Simulation summary

Calculations on Nd2PmIn3Te6 (space group C2/m) with r2SCAN+rVV10 yield a distance between the nearest promethium and tellurium atoms of 3.16 angstrom, a distance between the nearest neodymium and tellurium atoms of 3.17 angstrom and a distance between the nearest indium and tellurium atoms of 3.37 angstrom. Calculations on RbKBr2 (space group R-3m) with r2SCAN+rVV10 yield an electron density-of-states effective mass of 0.38 m_0, a conduction band effective density of states Nc at room temperature of 5.9e+18 cm^-3, a CB1–CB2 separation of 2.07 eV, a hole effective mass of 3.1 m_0, a hole DOS mass mdh of 5.6 m_0 and an effective DOS Nv (T = 300 K) of 3.3e+20 cm^-3. With DFT (r2SCAN), we obtain for Zr5Ir2 (space group C2/c) a dip position in the reflection spectrum of 400 nm and a reflectivity at the dip of 44 %. Calculations on NaAgRuF6 (space group P-31c) with DFT (r2SCAN) yield a net magnetic moment μ of 0.22 μB per atom. With DFT (r2SCAN), we obtain for the 193Ir Mössbauer parameters of Ca2Ir3Ge (space group R-3m) an isomeric shift of iridium referred to Ir metal of 0.49 mm/s. With r2SCAN shifted to the HSE06 gap, we obtain for Y3Si6N11 (space group P4bm) a photon energy at which the direct absorption coefficient reaches 1 μm⁻¹ of 4.74 eV, a calculated absorption edge offset above Eg of 0.43 eV, a photon energy at which the direct absorption coefficient reaches 10 μm⁻¹ of 4.91 eV, a linear absorption coefficient (direct transitions, 589 nm) of 0.00 per μm and a limiting efficiency of a 0.5-micrometre-thick solar cell based on the direct absorption spectrum of 0.0 %. Calculations on MnTiO3 (space group Pnma) with r2SCAN+U yield a Ti quadrupolar coupling constant CQ (absolute value) of 8.50 MHz and a highest Ti NQR frequency of 1.82 MHz. Calculations on Hf3TeCl7 (space group Cm) with r2SCAN+rVV10 yield an avg. Bader charge (Hf) of 1.87 e, an avg. Bader charge (Te) of -0.77 e and an avg. Bader charge (Cl) of -0.69 e. Calculations on MgPtNpO6 (space group P-31c) with hybrid DFT (HSE06) yield a calculated min. direct gap of 3.26 eV. Calculations on C11H18INO (space group P-1) with r2SCAN+rVV10 yield a main component Vzz of the EFG tensor at O of -17.0 ×10²¹ V/m², an O quadrupolar asymmetry parameter ηQ of 0.92, an O quadrupolar coupling constant CQ (absolute value) of 10.5 MHz, a highest O NQR frequency of 2.82 MHz, a main component Vzz of the EFG tensor at N of -1.88 ×10²¹ V/m² and a N quadrupolar asymmetry parameter ηQ of 0.21. Calculations on Mg3Mo2Al18 (space group Fd-3m) with DFT (r2SCAN) yield a real part of the relative permittivity at 633 nm of -5.5 and an ε″(633 nm) of 39. Calculations on K3PdPu2O9 (space group P-3m1) with DFT (r2SCAN) yield a DOS at the Fermi level (SOC included) of 0.31 per eV per atom. With r2SCAN+rVV10, we obtain for C15H11NS (space group Cmc21) a volume per atom of 9.9 Å3/atom. Calculations on La4YSn3 (space group I4/mcm) with DFT (r2SCAN) yield a saturation magnetic polarisation Js of 0.078 T and a spin polarization P at the Fermi energy of 54 %. Calculations on Ba3In2Sn2 (space group Immm) with DFT (r2SCAN) yield an electron occupation of the 5p subshell per barium atom of 6.0, a barycentre of the filled part of the Ba 5p band referenced to the Fermi energy of -14.16 eV, an electron occupation of the 5s subshell per indium atom of 1.2, a barycentre of the filled part of the In 5s band referenced to the Fermi energy of -5.77 eV, an electron occupation of the 5p subshell per indium atom of 2.5 and a barycentre of the filled part of the In 5p band referenced to the Fermi energy of -2.29 eV. With DFT (r2SCAN), we obtain for BaCa2Mg (space group P4mm) a bulk modulus B0 of 16 GPa. With r2SCAN+U, we obtain for MgV3O6 (space group P1) a ratio of bulk modulus to shear modulus of 1.64, a longitudinal sound velocity of 6.81 km s⁻¹, a speed of sound (transverse waves) of 3.95 km s⁻¹, an average speed of sound of 4.38 km s⁻¹, a Debye characteristic temperature of 583 K and a minimal lattice thermal conductivity (k_min) of 1.6 W/mK. With r2SCAN+rVV10, we obtain for CsZnScSe3 (space group Cmcm) a ⟨V_Bader⟩(Cs) of 36.4 Å3, a ⟨V_Bader⟩(Zn) of 13.6 Å3, a ⟨V_Bader⟩(Sc) of 10.8 Å3 and a ⟨V_Bader⟩(Se) of 34.7 Å3. Calculations on CsK2TaTe4 (space group I-42m) with r2SCAN+rVV10 shifted to the HSE06 gap yield a RI (long-wavelength limit) of 2.35, an optical dielectric constant of 5.51, a refractive index at a wavelength of 589 nm of 2.84, a birefringence Δn at long wavelengths of 0.019, a 589 nm birefringence of 0.016 and a photon energy at which the direct absorption coefficient reaches 1 μm⁻¹ of 1.93 eV. With DFT (r2SCAN), we obtain for TaPd9Sn2 (space group P4/mmm) a DOS at the Fermi level (SOC included) of 0.27 per eV per atom. Calculations on CrAu8Ga2 (space group C2/m) with DFT (r2SCAN) yield an abs(m_spin) on Cr (SOC) of 3.79 μB and a net μ_spin (SOC) of 4.26 μB per formula unit. With DFT (r2SCAN), we obtain for TiTa2S4 (space group C2/m) a shear modulus μ of 64.0 GPa, a Young modulus of 161 GPa, a Poisson's ratio of 0.26, a crystallographic density Dx of 7.30 g/cm^3, a B of 110 GPa and a universal elastic anisotropy index of 0.40. With DFT (r2SCAN), we obtain for BaCu4SnP2 (space group P4/mmm) a main component Vzz of the EFG tensor at Ba of -4.40 ×10²¹ V/m², a Ba quadrupolar asymmetry parameter ηQ of 0.00, a Ba quadrupolar coupling constant CQ (absolute value) of 25.1 MHz, a highest Ba NQR frequency of 12.6 MHz, a main component Vzz of the EFG tensor at Cu of -5.02 ×10²¹ V/m² and a Cu quadrupolar asymmetry parameter ηQ of 0.01. With DFT (r2SCAN), we obtain for Sr2PtO3 (space group Immm) a ratio of bulk modulus to shear modulus of 1.77, a longitudinal sound velocity of 5.12 km s⁻¹, a speed of sound (transverse waves) of 2.91 km s⁻¹, an average speed of sound of 3.23 km s⁻¹, a Debye characteristic temperature of 388 K and a minimal lattice thermal conductivity (k_min) of 0.99 W/mK. Calculations on the 119Sn Mössbauer parameters of InSnBi2 (space group P4/mmm) with r2SCAN+rVV10 yield a Sn Mössbauer shift δ (w.r.t. CaSnO3 or SnO2) of 2.95 mm/s, a Sn Mössbauer ΔEQ of 0.08 mm/s, a main component Vzz of the EFG tensor at Sn of -0.99 ×10²¹ V/m² and a Sn quadrupolar asymmetry parameter ηQ of 0.00. With DFT (r2SCAN), we obtain for BiGa3(BO3)4 (space group R32) a ⟨V_Bader⟩(Bi) of 16.6 Å3, a ⟨V_Bader⟩(Ga) of 6.9 Å3, a ⟨V_Bader⟩(B) of 1.4 Å3 and a ⟨V_Bader⟩(O) of 12.7 Å3. With DFT (r2SCAN), we obtain for Fe3Zn5 (space group Cmmm) a dNN(Fe–Fe) of 2.54 angstrom, a dNN(Zn–Zn) of 2.58 angstrom and a distance between the nearest iron and zinc atoms of 2.60 angstrom. Calculations on TiV5Pd2 (space group P-4m2) with DFT (r2SCAN) yield a Pd quadrupolar coupling constant CQ (absolute value) of 15.1 MHz and a highest Pd NQR frequency of 4.54 MHz. With r2SCAN+rVV10, we obtain for Sr2ZnSbP (space group Cmc21) a me* of 0.62 m_0. With r2SCAN+rVV10 shifted to the HSE06 gap, we obtain for Na2CdSnCl6 (space group R3) a photon energy at which the direct absorption coefficient reaches 1 μm⁻¹ of 4.05 eV, a calculated absorption edge offset above Eg of 0.27 eV, a photon energy at which the direct absorption coefficient reaches 10 μm⁻¹ of 4.09 eV, a linear absorption coefficient (direct transitions, 589 nm) of 0.00 per μm and a limiting efficiency of a 0.5-micrometre-thick solar cell based on the direct absorption spectrum of 0.0 %. Calculations on RuIrO4 (space group I41md) with DFT (r2SCAN) yield a bulk modulus B0 of 282 GPa. Calculations on Cu2Al (space group I4/mmm) with DFT (r2SCAN) yield an imaginary part of the interband dielectric function at 0.5 eV of 15, an imaginary part of the interband dielectric function at 0.75 eV of 55, an imaginary part of the interband dielectric function at 1 eV of 33, an imaginary part of the interband dielectric function at 1.25 eV of 14, an imaginary part of the interband dielectric function at 1.5 eV of 8.4 and an imaginary part of the interband dielectric function at 2 eV of 9.2.